Calculated properties

ruthenium monosilicide (space group Pm$\bar{3}$m), Cu diffusion by exchange with a vacancy, on Si's site, paired with a vacancy of Si by DFT-r2SCAN → Bader charge on Cu in the most stable configuration 0.20 e, μ(Cu) in the lowest-energy state 0 μB, defect relaxation volume in the ground state -6.5 Å^3, shortest Cu-Ru distance in the lowest-energy state 2.56 Å, shortest Cu-Si distance in the lowest-energy state 2.84 Å
alpha-Al2O3 (space group R-3c), C on O's site next to interstitial Cu, charge -1, atom: Cu with 1 C at 1.89 Å, 5 O at 2.02 to 2.32 Å and 2 Al at 2.16 to 2.21 Å, part of the defect by DFT-r2SCAN → net Bader charge on Cu in the ground state 0.34 e
adsorbate-free Cu(100), surface Cu atom (bonded to 8 Cu, and to Cl of the adsorbate; 0.1 Å above the adsorbate-free surface's top heavy atom; one of 5 alike) beside reacted SiH2Cl2 (split into ClH2Si (on Cu) and Cl (on Cu)), coverage 0.99 per nm² by r2SCAN on r2SCAN+rVV10 geometries (remark: other products may be lower) → net Bader charge of the copper atom in the ground state 0.10 e, atoms-in-molecules (AIM) charge on Cu with the core vacancy present and its charge counted 0.58 e
bare (111) face of Cu$_{2}$O, surface Cu atom (bonded to O, and to Cl of the adsorbate; 0.6 Å below the adsorbate-free surface's top heavy atom) beside reacted SiHCl3 (split into Cl2HSi (on Cu and O) and Cl (on Cu)), coverage 0.81 per nm² by r2SCAN on r2SCAN+rVV10 geometries (remark: another termination may be more stable; the surface is metastable, as it has a lower form; includes a rearrangement of the slab; other products may be lower) → net Bader charge of the copper atom in the ground state 0.49 e, atoms-in-molecules (AIM) charge on Cu with the core vacancy present and its charge counted 1.03 e
Al3 Ru2 (space group I4/mmm), Cu diffusion by exchange with a vacancy, on Ru's site, paired with a vacancy of Ru by DFT-r2SCAN → Bader charge on Cu in the most stable configuration -1.14 e, μ(Cu) in the lowest-energy state 0 μB, defect relaxation volume in the ground state -1.6 Å^3, shortest Cu-Al distance in the lowest-energy state 2.54 Å, shortest Cu-Ru distance in the lowest-energy state 2.85 Å
m-hafnium oxide, Cu interstitial paired with a N-for-O substitution, charge +2, on the O site with 3 Hf at 2.04 to 2.14 Å, atom: Cu with 1 N at 1.84 Å, 3 O at 1.84 to 1.89 Å and 2 Hf at 2.56 Å, part of the defect by DFT-r2SCAN → net Bader charge on Cu in the ground state 1.02 e